First-principles data

amorphous SiO2 surface with an OH density of 4.1 nm⁻², reaction [C2H3O2]* + MoO2Br2 → Br* + [C2H3O2]MoO2Br at a full inhibitor layer of acetic acid (bound by AcOH + OH* → C2H3O2* + H2O; 3.4 per nm²), less one molecule per cell,, 1.45 nm² slab cell, gas phase at 10 Pa by transition-state theory on rev-vdW-DF2//r2SCAN+rVV10 (remark: not checked against measurements; one patch of a glass that a learned potential made; the slab has a lower form; with estimated vibrations) -> log₁₀ of the net reaction rate per surface site (s⁻¹) at 250 °C, side reactions ignored -11.1, log₁₀ of the net reaction rate per surface site (s⁻¹) at 400 °C, side reactions ignored -8.8, log₁₀ of the net reaction rate per surface site (s⁻¹) at 550 °C, side reactions ignored -7.3